Formula  Case  Functional  Remark  E_seg relative to a substitutional site in bulk Cu (negative if bound) [eV]
V at the Σ3 (111)[1-10] symmetric tilt grain boundary in fcc Cu  substituting for Cu on the boundary plane, one solute atom per 0.66 nm²  r2SCAN  this method missed its lab check  0.05